HfPt2Si2 in I4/mmm, no. 139 / DFT (PBEsol) (remark: without LO-TO splitting) / highest phonon wavenumber at q = 0 (without LO–TO splitting): 563 cm^-1
O3ScY in Imma, no. 74, under 5 GPa / DFT-LDA / theoretical electronic band gap: 3.57 eV [measured: O3ScY (phase not stated): band gap = 5.8 eV (film, co-sputtered on Ge)]
HfPdGe in F-43m / RPA@r2SCAN / formation energy from the elements: -0.75 eV per atom
SrAuIn2Ge in I4mm / PET-OMat-S (machine-learned potential) / Hill-averaged shear modulus GH: 22.99 GPa / isotropic Young's modulus in the Voigt–Reuss–Hill (VRH) scheme: 60.05 GPa / C11: 75.38 GPa / C12: 39.58 GPa / C13: 35.42 GPa / C33: 94.30 GPa